Computed values

CsScMnI$_{6}$ [P312, No. 149], -3% (0001) biaxial strain / CHGNet 0.3.0 (machine-learned potential) / volume 46.9 Å³ per atom
AuAg [I4$_{1}$/amd, No. 141], initialized in the I41/amd phase / r²SCAN / volume 17.4 Å³ per atom
TaNb2SiGe [Pmc21] / GGA-PBEsol / volume 15.9 Å³ per atom
Li$_{3}$MgO [Pm$\bar{3}$m, No. 221] / HSE06 / volume 13.8 Å³ per atom